1. the aqueous conversion of [Ca(NO3)(H2O)6]⁺ (distorted dodecahedral, singlet, ligand bound by 2 O) to [Ca(NO3)(H2O)7]⁺ (dodecahedral, singlet, ligand bound by 1 O), balanced by liquid water; ligand, in any protonation state: nitrate: LC-ωPBE-D3(BJ)/SMD//B3LYP-D4 with no outer waters (remark: not checked against measurements) standard-state Gibbs free energy change (25 °C) 13.9 kJ/mol
2. the gas-phase dissociative electron attachment e⁻ + Cu(OH)(Me-amd) → Cu(OH) + Me-amd⁻, Me-amd: N,N'-dimethylacetamidinato: B2GP-PLYP-D3(BJ)//ωB97X-D3(BJ) (remark: not checked against measurements) 0 K thermochemical limit for the reaction 0.46 eV
3. amorphous In-Zn oxide (In:Zn = 1:2), In atom (bonded to 6 O; 3.58 Å from the defect) at an O vacancy (charge 0; the missing O was bonded to 2 In and 2 Zn; nearest metals In at 1.5 Å, Zn at 1.9 Å, In at 2.6 Å, Zn at 3.0 Å and Zn at 3.0 Å): HSE06 on r2SCAN geometries (remark: such values missed their lab check, which had only other elements; a learned potential made the glass) C_Q(¹¹⁵In) 129 MHz
4. underdense amorphous InGaZnO4 of density 5.24 g/cm³, O atom (bonded to 2 In and 2 Ga at 1.84 to 2.44 Å), defect-free, quenched sample 8: r2SCAN with semicore states (remark: such values missed their lab check; a learned potential made the glass) electric quadrupole coupling constant C_Q of the O-17 nucleus 3.68 MHz
5. a-Ta2O5 with an OH site density of 4.7 sites/nm², reaction O-[C3H9Si]* + MoO2Cl2 → O-MoOCl2(O[C3H9Si])* at a full inhibitor layer of (dimethylamino)trimethylsilane (bound by SiMe3(NMe2) + H* → SiC3H9* + C2H7N; 3.9 per nm²), 1.27 nm² cell, gas at 10 Pa: transition-state theory on optB88-vdW//r2SCAN+rVV10 (remark: not checked against measurements; one patch of a glass that a learned potential made; the slab has a lower form; with estimated vibrations) Arrhenius activation energy of the reaction from the adsorbed state at 400 °C 2.36 eV, base-10 logarithm of the unimolecular rate constant from the adsorbed state in s⁻¹ at 400 °C -6.8, log10 of the back-reaction rate constant in s⁻¹ at 400 °C 1.4, log₁₀ of the forward reaction rate per surface site (s⁻¹) at 400 °C, back reaction ignored -16.2
6. otherwise H-covered Si(001)-2×1, band of the bend of H bonded to Ge and Si (mixed with the bend of GeH bonded to two Si; the lower in wavenumber of 2 such; one mode per cell) at the reacting site after the step Cl* + H* → HCl(g) (with both atoms from the first of two neighbouring top atoms that aren't dimerised (SiH-Cl and GeH-H); each site atom also has an outer H), 2.4 nm² cell: r2SCAN+rVV10 (remark: the product may have lower forms) harmonic vibrational wavenumber ν̃ 601 cm^-1, ω_harm (D in place of H) 429 cm^-1
7. interstitial O at the Σ5 (210)[001] symmetric tilt grain boundary in L12 Al3Sc, most stable site, one solute atom per 1.12 nm²: r²SCAN nearest Al neighbor distance of the O solute 1.83 Å, nearest Sc neighbor distance of the O solute 2.20 Å, Voronoi cell volume of the O solute 11.9 Å3
8. Pca2₁ HfO2 with La on 6.25% and Ta on 6.25% of the cation sites, stress-free, one quasi-random Hf28La2Ta2O64 cell, uniform polarization reversal with oxygen crossing the cation planes, through Pbcm: HSE06 on r2SCAN+rVV10 geometries (remark: not checked against measurements) transition-state energy for polarization switching, relative to the initial polar state 178.9 meV per formula unit
9. CH3N(CH3)CH2CHN(CH3)CH3 adsorbed on Si-terminated CoSi2(111): optB88-vdW//rev-vdW-DF2 (remark: the same calculation in rev-vdW-DF2 missed its lab check) E_form (ref. CH4(g), NH3(g), H2(g)) 4.48 eV
10. the gas-phase dissociation Si2HCl5 → SiCl3 + SiHCl2, parent molecule: pentachlorodisilane: r2SCAN-D4//ωB97X-D3(BJ) (remark: not checked against measurements) dissociation energy at 0 K 2.98 eV
11. amorphous indium zinc oxide with an atomic In:Zn ratio of 1:1, In atom (bonded to 5 O at 2.07 to 2.18 Å), defect-free, quenched sample 3: LAK on r2SCAN geometries (remark: such values missed their lab check, which had only other elements; a learned potential made the glass) C_Q(¹¹⁵In) 277 MHz
12. Al3O3N with an amorphous structure, one Ar atom, at one cell's lowest site, centred 1.54 Å from the nearest atom of the undisturbed glass, closest contact Ar to O 2.74 Å, at rest: r2SCAN+rVV10 (remark: a learned potential made the glass; bonds of the glass change) Bader effective charge of argon -0.05 e, max. glass-atom displacement 1.35 Å, glass strain energy 0.71 eV, locked-in strain energy following removal of the guest species 0.47 eV
13. zinc blende AlSb, interstitial H (H_i): HSE06 shortest H–Sb separation, defect charge +1 1.77 Å, shortest H–Al separation, defect charge -1 1.81 Å
14. amorphous HfO2 on amorphous SiO2, Si atom (bonded to 4 O at 1.60 to 1.64 Å; 7.4 Å from the defect's centre; 1.5 Å into the amorphous SiO2 from the interface) at interstitial H (charge +1; 5.7 Å into the amorphous SiO2 from the interface) in a stack: HSE06 ΔSCF (remark: atoms' shifts narrowly missed their lab check; one small model of the interface; the frozen core made Si's shifts 12% too large in test molecules) Si 2p core-electron binding energy shift (ΔCEBE), zeroed at the interior average of the amorphous SiO2 film without the defect 0.06 eV
15. BBB(ads) → B2(ads) + B(ads) on Al-terminated Al3Ta(110): optB88-vdW//rev-vdW-DF2 (remark: the same calculation in rev-vdW-DF2 missed its lab check) barrier height from the adsorbed reactant to the transition state 1.65 eV
16. one molecule of HCl on a pristine free-standing double layer of hexagonal SiO2, in its well within the opening: r2SCAN+rVV10 perpendicular distance d of the centre of mass from the sheet's central plane 0.03 Å, acute angle between the line from the molecule's Cl to its H and the sheet's normal 0 degrees, QTAIM charge of the molecule 0.01 e, minimum distance between H of the molecule and O of the sheet 2.74 Å, minimum distance between Cl of the molecule and Si of the sheet 3.45 Å, Cl-H bond length in the molecule 1.287 Å
17. amorphous indium gallium oxide with an atomic In:Ga ratio of 3:1, H atom (neighbours Ga at 1.61 Å (which has 3 O), In at 1.98 Å (5 O); nearest O at 2.70 and 2.77 Å) at an O vacancy holding two H (charge 0; as two H on metals; the missing O was bonded to 1 In and 2 Ga; nearest metals Ga at 1.8 Å, In at 2.2 Å, Ga at 2.5 Å, Ga at 2.9 Å and Ga at 3.5 Å): r²SCAN (remark: such values missed their lab check, which had only other elements; a learned potential made the glass) electric quadrupole coupling constant C_Q of the ²H nucleus 0.072 MHz, asymmetry parameter of the nuclear quadrupole interaction 0.30
18. hexagonal GaN, Zn–H complex (Zn_Ga–H_i), charge 0, atom: N with 3 Ga at 1.91 to 1.95 Å and 1 Zn at 1.94 Å, 1.9 Å from the defect: HSE06 ΔSCF on r2SCAN geometries (remark: such values missed their lab check) N 1s BE shift vs. pristine crystal -0.29 eV
19. reaction NbBr5(g) + SiH4(g) → Nb(SiH3)Br4(g) + HBr(g): r2SCAN-D4//ωB97X-D3(BJ) (remark: not checked against measurements) molar reaction enthalpy ΔrH at T = 298 K 101.9 kJ/mol
20. hydroxylated monoclinic ZrO2(-111), with 4.5 bridging OH per nm², reaction Ru(tmm)(CO)3 → Ru(tmm)(CO)2* + CO (Ru(tmm)(CO)3 = tricarbonyl(trimethylenemethane)ruthenium) at a full inhibitor layer of acetylacetone (enol) (bound by Hacac + OH* → C5H7O2* + H2O; 3.0 per nm²), 1.33 nm² cell, gas at 10 Pa: transition-state theory on r2SCAN+rVV10 (remark: not checked against measurements; from a constrained structure, not a true saddle; the final products' energy is unknown; with estimated vibrations) log10 of the net rate per site in s⁻¹ at 150 °C, for this reaction in the absence of competing ones -43.9, log10 of the net rate per site in s⁻¹ at 250 °C, for this reaction in the absence of competing ones -35.7, log10 of the net rate per site in s⁻¹ at 350 °C, for this reaction in the absence of competing ones -30.0
21. bulk InAs (F-43m) in which 3.7% of the arsenic sites are occupied by selenium (impurity density 6.6×10²⁰ cm⁻³), periodic array of neutral dopants, at the undoped r2SCAN+rVV10 lattice: r²SCAN (remark: the same calculation in HSE06 missed its lab check) relative SOC correction to m_opt for the undoped host with rigid bands at the same electron concentration n 0.0 %
22. bare W(110), O atom (in C8H10O2Ru; bonded to C, and to 2 W of the surface) of reacted tricarbonyl(2,3-dimethylbutadiene)ruthenium (split into C8H10O2Ru (on W) and CO (on W)), coverage 0.88 per nm²: RPBE ΔSCF on r2SCAN+rVV10 geometries (remark: its lab check passed, but had no case like this; other products may be lower) O 1s core-electron binding energy (CEBE) from EF on a scale anchored to one measured line 531.30 eV
23. [GaCl(OH)(H2O)4]⁺(aq), octahedral, singlet: ωB97M-V/SMD//B3LYP-D4 with no outer waters Ga IAO atomic charge 1.20 e, IAO charge q(Cl) of the ligand atom -0.48 e, average net charge per water ligand from IAO population analysis 0.21 e, net charge of the coordinated OH group in the intrinsic atomic orbital basis -0.56 e, IAO charge on the most positive H 0.444 e
24. solution-phase reaction HF + Ge(SiH3)(OSiH3)3 → GeF(OSiH3)3 + SiH4 (solvent: water), undissociated molecules at 1 mol/L in pure water, no explicit solvent: r2SCAN-D4/SMD//B3LYP-D4 (remark: checked against only a few measurements; the continuum hydrates HF too weakly) reaction free energy at 25 °C -38.6 kJ/mol
25. gas-phase reaction Si(CH3)2(N(CH3)2)2 + cyclo[NHSiH2NHSiH2] → Si(CH3)2(N(CH3)2)(cyclo[NSiH2NHSiH2]) + HN(CH3)2, second reactant: a molecular model of a silazane ring of two Si; surface modeled: silicon nitride: ωB97M-V//ωB97X-D3(BJ) (remark: not checked against measurements; a structure keeps a stray imaginary mode) ΔH‡ (298 K, singlet path, vs. separated reactants) 110.3 kJ/mol
26. CH3CCHCCH2 adsorbed on Si-terminated PtSi(011) (axes b < a < c): rev-vdW-DF2 (remark: this method missed its lab check) formation energy ΔEf with respect to gaseous CH4 and H2 4.28 eV
27. short-circuited metal-insulator-metal stack (metal: Ir(111), insulator: wurtzite Al0.67Sc0.33N(0001)), 8 cation planes thick, ordered alloy with zigzag chains of the rarer cation, fcc Ir strained to fit the film, abrupt single-domain model: r2SCAN+rVV10 (remark: not checked against measurements) out-of-plane polarization ratio P_mid-film/P_bulk 102 %
28. clean Ru(0001), gain peak (mostly the symmetric C-H stretch of CH3 bonded to N) in the infrared difference spectrum (after less before, reacting groups only, field normal to the surface, 20 cm-1 line width) of the step Hf(NMe2)4 → Hf(NMe2)3* + NMe2*, 1.0 nm² cell: r2SCAN+rVV10 (remark: such values missed their lab check in r2SCAN+rVV10; the product may have lower forms) harmonic vibrational wavenumber ν̃ 2911 cm^-1
29. orthorhombic Sb2Se3, Zn atom occupying a Sb lattice site (ZnSb), on the 4c site with 6 Se neighbours at a mean 2.95 Å, with the pure elements as reservoirs: HSE06 (remark: not checked against measurements) energy of defect formation with the Fermi level at the gap centre -0.46 eV, preferred defect charge q with the electron chemical potential at mid-gap -1 e, defect formation energy of the +1 charge state for EF at the valence band edge -0.59 eV, defect formation energy of the -1 charge state for EF at the valence band edge 0.27 eV
30. the gas-phase dissociation SnH(NMe2)⁻ → Sn(NMe2) + H⁻: ωB97M-V//ωB97X-D3(BJ) (remark: not checked against measurements) D(0 K) 2.56 eV
31. corundum (Al2O3), F–N complex (FO–NO), charge 0, atom: N with 4 Al at 1.83 to 1.88 Å, part of the defect: r²SCAN QTAIM atomic charge of N in the ground state -2.31 e
32. Br loss from CF2BrI⁺ to give CF2I⁺ in the gas phase: ωB97M-V//ωB97X-D3(BJ) (remark: not checked against measurements) D(0 K) 0.76 eV